GeSiO4 (space group P222_1)
functional: PBEsol
remark: without LO-TO splitting
maximum zone-center phonon frequency (no LO-TO splitting): 1072 cm⁻¹

ZrTi3Au4 (space group P4mm)
functional: PBEsol
bulk modulus K: 156 GPa

Pb2Cd2Se3Te (space group Pm)
functional: PBEsol
remark: without LO-TO splitting
maximum zone-center phonon frequency (no LO-TO splitting): 174 cm⁻¹

Mg3Sr (space group Fm-3m)
functional: r2SCAN
Voigt–Reuss–Hill shear modulus: 15.76 GPa
VRH Young's modulus: 39.93 GPa
elastic stiffness constant C11: 41.17 GPa
elastic stiffness constant C12: 22.26 GPa
elastic stiffness constant C44: 22.19 GPa
Poisson's ratio (Voigt–Reuss–Hill average): 0.267

HfZrPtN (space group P-6m2)
functional: PBEsol
remark: without LO-TO splitting
maximum zone-center phonon frequency (no LO-TO splitting): 510 cm⁻¹

NaTlFe2Se4 (space group C2)
functional: PBEsol
Voigt–Reuss–Hill shear modulus: 6.74 GPa
VRH Young's modulus: 18.69 GPa
maximum atom-resolved spin moment: 2.547 μB
Poisson's ratio (Voigt–Reuss–Hill average): 0.386
polycrystalline longitudinal sound velocity: 2.514 km/s
transverse acoustic velocity v_T in polycrystalline form: 1.082 km/s

Mo2Cr3Fe (space group R-3m), +1.5% uniaxial strain along [11-20]
functional: r2SCAN
remark: without LO-TO splitting
maximum zone-center phonon frequency (no LO-TO splitting): 374 cm⁻¹

Zr2TaSi2 (space group P4/mbm)
functional: PBEsol
calculated band-gap energy: 0.0 eV

Sr3MgCo2O6 (space group C2)
functional: r2SCAN+rVV10
remark: not the ground state
E_f: -2.3 eV per atom

KNa2Au3SbAs (space group R3m)
functional: PET-OMat-S+D3(BJ) (machine-learned potential)
E_f: -0.4 eV per atom

W2CuRuIr2Rh2 (space group C222)
functional: PBEsol
polycrystalline longitudinal sound velocity: 5.717 km/s
transverse acoustic velocity v_T in polycrystalline form: 3.158 km/s
θ_D from the mean sound velocity: 436.1 K

LiAgZnIn (space group F-43m)
functional: PBEsol+SOC
average DOS within approximately ±0.2 eV of the Fermi level: 0.258 states/eV per atom
avg. Fermi velocity v_F: 12.19 10⁵ m/s

In2O3 (space group Pbcn), +1.5% uniaxial strain along [010], other dimensions held
functional: r2SCAN
energy relative to the unstrained structure: 2.547 meV per atom
uniaxial stress (+ tensile, − compressive): 4.369 GPa

NaMg4Sb3 (space group R-3m)
functional: PBEsol
θ_D from the mean sound velocity: 252.7 K

SrCo3O4 (space group P4/mmm)
functional: r2SCAN
remark: doubtful
bulk modulus K: 91 GPa

InAl2NAs2 (space group Cm)
functional: HSE06
lowest q = 0 optical phonon frequency ν_opt (minus sign if imaginary): 72.95 cm⁻¹

wurtzite CdSe (space group P63mc), -1% biaxial strain in the (10-10) plane
functional: HSEsol
calculated band-gap energy: 1.5 eV
expt.: unstrained CdSe (α, P63mc): band gap 1.74 eV (298 K)

Ba2LaTaO6 (space group R-3)
functional: PBEsol
remark: without LO-TO splitting
maximum zone-center phonon frequency (no LO-TO splitting): 773 cm⁻¹

TiAgAl (space group P6_3/mmc)
functional: HSE06
calculated band-gap energy: 0.0 eV

Ir3Cu (space group R-3m)
functional: r2SCAN
remark: without LO-TO splitting
maximum zone-center phonon frequency (no LO-TO splitting): 249 cm⁻¹

MoHf2C3 (space group P3m1)
functional: PET-OMat-S (machine-learned potential)
Voigt–Reuss–Hill shear modulus: 39.43 GPa
VRH Young's modulus: 109.9 GPa
elastic stiffness constant C11: 238.3 GPa
elastic stiffness constant C12: 151.9 GPa
elastic stiffness constant C13: 136.3 GPa
elastic stiffness constant C33: 225.7 GPa

CaCrMnP2 (space group I-4m2)
functional: HSE06
remark: doubtful: it relaxed to a cell whose proportions differ from the given one's by over 8%
lowest q = 0 optical phonon frequency ν_opt (minus sign if imaginary): 130.3 cm⁻¹

ScAlN2 (space group P2/m)
functional: HSE06
remark: doubtful: it includes the strain energy of another functional's geometry
E_f: -1.6 eV per atom

TiW2 (space group I4/mmm)
functional: PBEsol
in-plane ρ_0 × λ (⊥ c): 5.401 10⁻¹⁶ Ω m²
(ρλ)_c: 12.02 10⁻¹⁶ Ω m²
total energy with respect to the P-3m1 structure: 21.06 meV per atom

LiCd2InSe2S2 (space group Fmm2)
functional: HSE12
calculated band-gap energy: 2.6 eV

HfNb (space group P21/m)
functional: HSE06
bulk modulus K: 129 GPa

WPt3In2 (space group P4/mmm)
functional: r2SCAN
E_f: -0.3 eV per atom

Mg2Cd2HgTe5 (space group R3m), -3.6% biaxial strain in the (0001) plane
functional: r2SCAN
calculated band-gap energy: 1.0 eV

magnesium boron nitride (space group P4/mmm), uniaxial [001] strain of -2.4%
functional: MS0
energy relative to the unstrained structure: 5.711 meV per atom
uniaxial stress (+ tensile, − compressive): -6.890 GPa

beta-barium hexafluorozirconate
functional: HSE06
lowest q = 0 optical phonon frequency ν_opt (minus sign if imaginary): 37.98 cm⁻¹

Mg2CdZnTe4 (space group P-4m2), +3% biaxial (110) strain at constant perpendicular cell length
functional: PET-OMAD-S (machine-learned potential)
energy relative to the unstrained structure: 14.28 meV per atom
average of the two in-plane principal stresses (tension taken as positive): 2.227 GPa

InGaS2Se (space group Cm)
functional: PBEsol
remark: doubtful: the gap is so narrow that the bands may be inverted
electron band mass: 0.14 m_0